Calculated properties

Crystal & Symmetry & Case & Theory & Enthalpy of formation [eV per atom] \\
\hline
cobalt platinum oxide (CoPtO$_{3}$) & No. 148 & - & r2SCAN+U & -0.95 \\
intermetallic Y$_{3}$Pt$_{5}$Al$_{6}$ & No. 71 & - & r2SCAN & -1.08 \\
DyPdSn & Pnma & - & PBE & -0.91 \\
lead aluminum osmium oxide (Pb$_{2}$AlOsO$_{6}$) & No. 225 & - & r2SCAN+rVV10 & -1.74 \\
hafnium mercury fluoride (Hf$_{5}$HgF$_{2}$) & No. 156 & - & r2SCAN+rVV10 & -1.24 \\
monogermane (GeH$_{4}$) & No. 88 & - & r2SCAN+D4 & 0.10 \\
sodium cobalt oxide (Na$_{2}$CoO$_{3}$) & No. 9 & - & r2SCAN & -1.41 \\
thallium silver scandium fluoride (Tl$_{2}$AgScF$_{6}$) & No. 225 & - & r2SCAN & -2.73 \\
double perovskite Cs$_{2}$LiLuCl$_{6}$ & - & - & r2SCAN & -2.44 \\
MgSn(OH)$_{6}$ & No. 146 & - & r2SCAN+rVV10 & -1.55 \\
AgMn$_{2}$BS$_{4}$ & No. 31 & - & r2SCAN & -0.73 \\
TaNbCo4In2 & R-3m & - & r2SCAN & -0.14 \\
Rb$_{2}$Sr(O$_{2}$)$_{2}$ & No. 72 & - & r2SCAN & -1.47 \\
Cs5Tl4I9 & I4/mmm & - & PBE & -1.12 \\
Li2B11C3 & Cm & - & r2SCAN & -0.10 \\
B2 NiZn & - & no spin & r2SCAN & -0.24 \\